Simulation summary

With LAK on r2SCAN geometries, we obtain for an O atom (bonded to 1 In and 3 Zn at 1.92 to 2.20 Å) (the lower in coupling of 2 such) in amorphous In-Zn oxide (In:Zn = 1:3) (defect-free, quenched sample 3) (remark: such values missed their lab check; a learned potential made the glass) a ¹⁷O quadrupole coupling C_Q (eQV_zz/h) of 1.89 MHz. Calculations on an O atom (bonded to 1 Ga and 3 Zn at 1.94 to 2.02 Å) in InGaZnO4 with an amorphous structure (non-defective cell, melt-quench realization 4) with LAK on r2SCAN geometries (remark: such values missed their lab check; a learned potential made the glass) yield a ¹⁷O quadrupole coupling C_Q (eQV_zz/h) of 1.34 MHz. With HSE06 on r2SCAN geometries, we obtain for an O atom (bonded to 3 Ga; 3.64 Å from the defect) at interstitial H (charge -1; as a hydroxyl; nearest metals Ga at 2.4 Å, Ga at 2.7 Å, Ga at 2.8 Å, Ga at 2.9 Å and Ga at 3.1 Å) in Ga2O3 with an amorphous structure (remark: such values missed their lab check; a learned potential made the glass; metals trap two of the electrons, and in HSE06 such forms are almost never as stable as charge +1) a ¹⁷O quadrupole coupling C_Q (eQV_zz/h) of 6.43 MHz. With LAK on r2SCAN geometries, we obtain for an O atom (neighbours In at 2.13 Å (which has 6 O), In at 2.15 Å (5 O), In at 2.18 Å (6 O), In at 2.43 Å (5 O); 3.04 Å from the defect) at an O vacancy (charge +2; the missing O was bonded to 3 In; nearest metals In at 2.1 Å, In at 2.5 Å, In at 3.3 Å, In at 3.4 Å and In at 3.5 Å) in In2O3 with an amorphous structure (remark: such values missed their lab check; a learned potential made the glass; includes a lasting rearrangement of the glass; the sign means little, as η is near 1) a ¹⁷O quadrupole coupling C_Q (eQV_zz/h) of 1.71 MHz and an EFG asymmetry parameter η of 0.90. Calculations on an O atom (bonded to 1 Ga and 2 Zn at 1.84 to 1.96 Å) in amorphous Ga-Zn oxide (Ga:Zn = 1:5) (defect-free, quenched sample 1) with r2SCAN (remark: such values missed their lab check; a learned potential made the glass; the sign means little, as η is near 1) yield a ¹⁷O quadrupole coupling C_Q (eQV_zz/h) of -3.97 MHz and an EFG asymmetry parameter η of 0.94. With HSE06 on r2SCAN geometries, we obtain for an O atom (bonded to 1 In, 1 Ga and 1 Zn; 3.88 Å from the defect) at interstitial H (charge +1; as a hydroxyl; nearest metals Ga at 2.5 Å, Zn at 2.5 Å, Zn at 2.5 Å, Zn at 2.6 Å and Zn at 2.9 Å) in amorphous indium gallium zinc oxide with an atomic ratio of In:Ga:Zn = 1:1:4 (remark: such values missed their lab check; a learned potential made the glass) a ¹⁷O quadrupole coupling C_Q (eQV_zz/h) of 5.49 MHz. With HSE06 on r2SCAN geometries, we obtain for an O atom (bonded to 4 In at 2.11 to 2.58 Å) in amorphous In-Ga-Zn oxide (In:Ga:Zn = 5:1:3) (defect-free, quenched sample 3) (remark: such values missed their lab check; a learned potential made the glass; the sign means little, as η is near 1) a ¹⁷O quadrupole coupling C_Q (eQV_zz/h) of 0.83 MHz. With LAK on r2SCAN geometries, we obtain for an O atom (bonded to 3 In; 3.31 Å from the defect) at an O vacancy holding two H (charge +2; as one H on metal and a hydroxyl; the missing O was bonded to 2 In and 2 Zn; nearest metals Zn at 1.9 Å, In at 2.2 Å, In at 2.2 Å, Zn at 2.6 Å and Zn at 3.5 Å) in amorphous indium gallium zinc oxide with an atomic ratio of In:Ga:Zn = 2:1:1 (remark: such values missed their lab check; a learned potential made the glass) a ¹⁷O quadrupole coupling C_Q (eQV_zz/h) of 3.80 MHz. With r2SCAN, we obtain for an O atom (bonded to 2 In and 1 Ga; 3.24 Å from the defect) at an O vacancy holding one H (charge -1; as H on metal; the missing O was bonded to 1 In, 2 Ga and 1 Zn; nearest metals Ga at 1.3 Å, In at 1.7 Å, Zn at 2.7 Å, Ga at 3.1 Å and Zn at 3.3 Å) in amorphous indium gallium zinc oxide with an atomic ratio of In:Ga:Zn = 2:1:3 (remark: such values missed their lab check; a learned potential made the glass; metals trap two of the electrons, and in HSE06 such forms are almost never as stable as charge +1) a ¹⁷O quadrupole coupling C_Q (eQV_zz/h) of 4.47 MHz and an EFG asymmetry parameter η of 0.48. With LAK on r2SCAN geometries, we obtain for an O atom (bonded to 3 Ga; 3.00 Å from the defect) at an O vacancy holding one H (charge +1; as H on metal; the missing O was bonded to 1 In and 2 Ga; nearest metals Ga at 1.7 Å, In at 2.2 Å, Ga at 2.4 Å, Ga at 2.7 Å and Ga at 3.5 Å) in amorphous InGaO_x (In/Ga = 3/1) (remark: such values missed their lab check; a learned potential made the glass) a ¹⁷O quadrupole coupling C_Q (eQV_zz/h) of 6.73 MHz. With LAK on r2SCAN geometries, we obtain for an O atom (bonded to 1 In and 2 Ga; 2.78 Å from the defect) at interstitial H (charge +1; as a hydroxyl; nearest metals In at 2.4 Å, Ga at 2.5 Å, In at 2.6 Å, Ga at 3.0 Å and Ga at 3.4 Å) in amorphous In-Ga oxide (In:Ga = 1:5) (remark: such values missed their lab check; a learned potential made the glass) a ¹⁷O quadrupole coupling C_Q (eQV_zz/h) of 4.34 MHz. With LAK on r2SCAN geometries, we obtain for an O atom (bonded to 4 Zn; 2.60 Å from the defect) at an O vacancy holding one H (charge -1; as H on metal; the missing O was bonded to 2 In and 2 Zn; nearest metals In at 1.3 Å, In at 1.7 Å, In at 2.8 Å, Zn at 3.8 Å and Ga at 3.8 Å) in amorphous indium gallium zinc oxide with an atomic ratio of In:Ga:Zn = 3:1:2 (remark: such values missed their lab check; a learned potential made the glass; metals trap two of the electrons, and in HSE06 such forms are almost never as stable as charge +1) a ¹⁷O quadrupole coupling C_Q (eQV_zz/h) of 1.00 MHz.